Compound & Case & Method & Remark & Result \\
\hline
bond cleavage in CH3CH2I* to yield CH2CH2I* and H* on Ru(0001) with an acetylacetonate adlayer of 2.5 ligands nm⁻² & 1.59 nm² cell, acac: acetylacetonate & harmonic transition-state theory on RPBE//rev-vdW-DF2 & an adsorbed state may be short-lived; the barrier may be too high, as the path starts above the reactants' lowest state & log10 of the backward rate constant in s⁻¹ (300 °C, per site at unit coverages) 3.3 \\
the reaction WO2Cl2* + Si(CH3)3* → WO2Cl* + SiCl(CH3)3* on W(110) & - & harmonic transition-state theory on optB88-vdW//rev-vdW-DF2 & the same calculation in rev-vdW-DF2 missed its lab check on barriers; an earlier saddle may be higher & log10 of the backward rate constant in s⁻¹ (300 °C, per site at unit coverages) 4.5 \\
reaction Al(CH3)3* → Al(CH3)2* + CH3* on Al-terminated RuAl(100) precovered with 1.9 dmbd per nm² & 1.61 nm² cell, dmbd: 2,3-dimethylbutadiene & harmonic transition-state theory on r2SCAN+rVV10//rev-vdW-DF2 & the same calculation in rev-vdW-DF2 missed its lab check on clean surfaces' barriers; the program warned about an electronic state & log10 of the backward rate constant in s⁻¹ (300 °C, per site at unit coverages) 0.6 \\
reaction MoCp2Cl2* + BH2* → MoCp2Cl* + BH2Cl* on Mo(110) & - & harmonic transition-state theory on rev-vdW-DF2 & this method missed its lab check on barriers; an adsorbate's ring lies on the surface, and has nearly left its metal; further bonds break past the saddle & log10 of the backward rate constant in s⁻¹ (300 °C, per site at unit coverages) -16.0 \\
SiH3Cl* → SiH2Cl* + H* on Mo-precovered, Si-terminated tetragonal MoSi2(112) (19.4 Mo/nm²) & 1.24 nm² cell & harmonic transition-state theory on r2SCAN+rVV10//rev-vdW-DF2 & the same calculation in rev-vdW-DF2 missed its lab check on clean surfaces' barriers; an adsorbed state may be short-lived; the path may rise further; only an estimate, as no saddle converged & log10 of the backward rate constant in s⁻¹ (300 °C, per site at unit coverages) -11.0 \\
elementary step SiH3Cl* → SiH2Cl* + H* on NiSi(111) (Ni/Si termination, PF3 precoverage 2.6 nm⁻²) & 1.16 nm² cell & harmonic transition-state theory on optB88-vdW//rev-vdW-DF2 & the same calculation in rev-vdW-DF2 missed its lab check on clean surfaces' barriers & log10 of the backward rate constant in s⁻¹ (300 °C, per site at unit coverages) -3.1; log10 of the reaction probability per collision from the gas (300 °C, if the layer doesn't block it) -4.3 \\
scission of chemisorbed Ni(PF3) into adsorbed Ni and adsorbed PF3 on Al-terminated Ni2Al3(10-11) & - & harmonic transition-state theory on rev-vdW-DF2 & this method missed its lab check on barriers; an adsorbate has partly split; the barrier may be too low, as DFT didn't follow the whole path; an earlier saddle may be higher & log10 of the backward rate constant in s⁻¹ (300 °C, per site at unit coverages) 2.7 \\
CH4* dissociation to CH3* + H* on the Co/Si termination of CoSi(100), CH3-precovered at 6.8 nm⁻² & 1.17 nm² cell & harmonic transition-state theory on rev-vdW-DF2 & this method missed its lab check on clean surfaces' barriers; the layer rearranges into a higher form than its reference, and a lower one may exist & log10 of the backward rate constant in s⁻¹ (300 °C, per site at unit coverages) 11.2 \\
surface reaction NiCl2(ads) + Si(ads) → NiCl(ads) + SiCl(ads) on Ni(111) & - & harmonic transition-state theory on r2SCAN+rVV10//rev-vdW-DF2 & the same calculation in rev-vdW-DF2 missed its lab check on barriers; the saddle is only one stage's, and another may be higher; DFT didn't follow the whole path & log10 of the backward rate constant in s⁻¹ (300 °C, per site at unit coverages) 12.5 \\
dissociation step Al(CH3)3(ad) → Al(CH3)2(ad) + CH3(ad) on Al/Rh-terminated RhAl(110) precovered with 15.8 × 10¹⁴ Rh atoms/cm² & 1.01 nm² cell & harmonic transition-state theory on rev-vdW-DF2 & this method missed its lab check on clean surfaces' barriers; an adsorbed state may be short-lived; only an estimate, as no saddle converged; further bonds break past the saddle & log10 of the backward rate constant in s⁻¹ (300 °C, per site at unit coverages) 10.7 \\
dissociation of adsorbed Si2H6 into 2 SiH3* on Si-terminated Mo3Si(110) precovered with 3.0 CO nm⁻² & 1.35 nm² cell & harmonic transition-state theory on rev-vdW-DF2 & this method missed its lab check on clean surfaces' barriers & log10 of the backward rate constant in s⁻¹ (300 °C, per site at unit coverages) 4.9; log10 of the reaction probability per collision from the gas (300 °C, if the layer doesn't block it) 0.0 \\
SiH3CH3* → SiH2CH3* + H* over Si-terminated NbSi2(10-12) in the presence of 7.8 CH3 per nm² & 1.53 nm² cell & harmonic transition-state theory on RPBE//rev-vdW-DF2 & the surface itself rearranges; the layer rearranges into a higher form than its reference, and a lower one may exist; an adsorbed state may be short-lived; the barrier may be far too high, as the path may not begin at the reactant's lowest pose; may include a further rebuilding of the surface & log10 of the backward rate constant in s⁻¹ (300 °C, per site at unit coverages) 5.8 \\
surface reaction SiH3Cl* → SiH2Cl* + H* over PtSi(011), Si-terminated, axes b < a < c, with a preadsorbed Pt density of 17.7 per nm² & 1.58 nm² cell & harmonic transition-state theory on optB88-vdW//rev-vdW-DF2 & the same calculation in rev-vdW-DF2 missed its lab check on clean surfaces' barriers; an adsorbed state may be short-lived; the path may rise further; only an estimate, as no saddle converged; further bonds break past the saddle & log10 of the backward rate constant in s⁻¹ (300 °C, per site at unit coverages) 2.8 \\
reaction [CH3][N]1[SiH]2[N]([CH3])[C]12[CH3]* → [CH3][N]1[Si]2[N]([CH3])[C]12[CH3]* + H* on Co(0001) & - & harmonic transition-state theory on r2SCAN+rVV10//rev-vdW-DF2 & the same calculation in rev-vdW-DF2 missed its lab check on barriers; it probably has a faster way to split & log10 of the backward rate constant in s⁻¹ (300 °C, per site at unit coverages) 11.0; log10 of the reaction probability per collision from the gas (300 °C) 0.0 \\
bond-breaking step CH3CH2OH* → CH3CHOH* + H* on fluorine-precovered rhodium (111), 9.9 F nm⁻² & 1.01 nm² cell & harmonic transition-state theory on RPBE//rev-vdW-DF2 & includes a transfer of charge that depends on the cell, and is probably overstated & log10 of the backward rate constant in s⁻¹ (300 °C, per site at unit coverages) -5.6 \\
the reaction Cu(CH3CH(CH2)CH3)* + H* → Cu* + CH3CH(CH3)CH3* on Al/Cu-terminated η2-CuAl(001) (axes b < c < a) & - & harmonic transition-state theory on r2SCAN+rVV10//rev-vdW-DF2 & the same calculation in rev-vdW-DF2 missed its lab check on barriers & log10 of the backward rate constant in s⁻¹ (300 °C, per site at unit coverages) 5.5 \\
elementary step Mo(NH2)(CO)4* → Mo(NH2)(CO)3* + CO* on the Mo/N termination of β-Mo2N(001) & - & harmonic transition-state theory on RPBE//rev-vdW-DF2 & the barrier may be far too high, as the path may not begin at the reactant's lowest pose & log10 of the backward rate constant in s⁻¹ (300 °C, per site at unit coverages) 12.7 \\
the reaction HN(CH3)2* → N(CH3)2* + H* on Al-terminated γ-TiAl(110) precovered with 8.8 C per nm² & 1.37 nm² cell & harmonic transition-state theory on rev-vdW-DF2 & this method missed its lab check on clean surfaces' barriers; the surface itself rearranges; the layer rearranges into a lower form than its reference; an adsorbed state may be short-lived; the layer has a lower arrangement that the search missed; counts from the reactant's rearranged layer; may include a further rebuilding of the surface; the layer is metastable & log10 of the backward rate constant in s⁻¹ (300 °C, per site at unit coverages) 2.4 \\
splitting of surface-bound H2O2 into surface-bound OOH and H on the iridium (111) surface already carrying 1.9 ethylcyclopentadienyl ligands per square nanometer & 1.61 nm² cell & harmonic transition-state theory on rev-vdW-DF2 & this method missed its lab check on clean surfaces' barriers; an adsorbed state may be short-lived & log10 of the backward rate constant in s⁻¹ (300 °C, per site at unit coverages) 9.3 \\
reaction Al(EtCp)* → Al* + (EtCp)* on Al-terminated NiAl(100) & - & harmonic transition-state theory on optB88-vdW//rev-vdW-DF2 & the same calculation in rev-vdW-DF2 missed its lab check on barriers; the barrier may be far too high, as the path may not begin at the reactant's lowest pose & log10 of the backward rate constant in s⁻¹ (300 °C, per site at unit coverages) -0.5; log10 of the reaction probability per collision from the gas (300 °C) 0.0 \\
decomposition of SiI3OCH(CH3)2* into SiI2OCH(CH3)2* and I* over Si/Ti-terminated TiSi2(131) in the C54 phase (lattice constants ordered a < b < c) & - & harmonic transition-state theory on optB88-vdW//rev-vdW-DF2 & the same calculation in rev-vdW-DF2 missed its lab check on barriers; it probably has a faster way to split & log10 of the backward rate constant in s⁻¹ (300 °C, per site at unit coverages) 1.1; log10 of the reaction probability per collision from the gas (300 °C) 0.0 \\
the reaction CCHC* → CHC* + C* on Si-terminated HfSi(210) (axes b < c < a) & - & harmonic transition-state theory on rev-vdW-DF2 & this method missed its lab check on barriers; the surface itself rearranges & log10 of the backward rate constant in s⁻¹ (300 °C, per site at unit coverages) 3.0 \\
reaction Si2H6* + Cl* → SiH3SiH2* + HCl* on Si-terminated Mo5Si3(110) & - & harmonic transition-state theory on r2SCAN+rVV10//rev-vdW-DF2 & the same calculation in rev-vdW-DF2 missed its lab check on barriers; only an estimate, as no saddle converged; a reactant or product has no intact minimum & log10 of the backward rate constant in s⁻¹ (300 °C, per site at unit coverages) 7.8 \\
elementary step CH2* → CH* + H* on the Si-terminated (10-12) surface of TaSi2 at a preadsorbed Si coverage of 15.7 nm⁻² & 1.53 nm² cell & harmonic transition-state theory on rev-vdW-DF2 & this method missed its lab check on clean surfaces' barriers; the surface itself rearranges; the layer rearranges into a higher form than its reference, and a lower one may exist; an adsorbed state may be short-lived; the layer has a lower arrangement that the search missed; the barrier may be too high, as the path starts above the reactants' lowest state; the layer is metastable; only an estimate, as no saddle converged & log10 of the backward rate constant in s⁻¹ (300 °C, per site at unit coverages) 0.7 \\
reaction Si3H8* → SiH3SiH2* + SiH3* on Ni-terminated δ-Ni2Si(100) (axes b < a < c) precovered with 2.9 PF3 per nm² & 1.05 nm² cell & harmonic transition-state theory on rev-vdW-DF2 & this method missed its lab check on clean surfaces' barriers; the layer rearranges into a higher form than its reference, and a lower one may exist; the barrier may be too low, as DFT didn't follow the whole path & log10 of the backward rate constant in s⁻¹ (300 °C, per site at unit coverages) 0.0; log10 of the reaction probability per collision from the gas (300 °C, if the layer doesn't block it) 0.0 \\
elementary step SiHCl3* → SiHCl2* + Cl* on the Si-terminated (111) surface of CoSi2 at a preadsorbed Si coverage of 16.1 nm⁻² & 1.12 nm² cell & harmonic transition-state theory on RPBE//rev-vdW-DF2 & - & log10 of the backward rate constant in s⁻¹ (300 °C, per site at unit coverages) -2.0; log10 of the reaction probability per collision from the gas (300 °C) -14.9 \\
CH3C* → CH3* + C* on the (101) facet of θ-CuAl2, Al/Cu-terminated & - & harmonic transition-state theory on RPBE//rev-vdW-DF2 & the surface itself rearranges; a lower minimum than the products' lies just after the saddle & log10 of the backward rate constant in s⁻¹ (300 °C, per site at unit coverages) -2.1 \\
reaction W(CH3)* → W* + CH3* on Si-terminated tetragonal WSi2(112) precovered with 14.5 Si per nm² & 1.24 nm² cell & harmonic transition-state theory on RPBE//rev-vdW-DF2 & an adsorbed state may be short-lived; the surface itself rearranges; the search may have missed a lower arrangement of the layer & log10 of the backward rate constant in s⁻¹ (300 °C, per site at unit coverages) -4.7 \\
the reaction SiC* → C* + Si* on Al/Co-terminated CoAl(110) & - & harmonic transition-state theory on optB88-vdW//rev-vdW-DF2 & the same calculation in rev-vdW-DF2 missed its lab check on barriers & log10 of the backward rate constant in s⁻¹ (300 °C, per site at unit coverages) 3.4 \\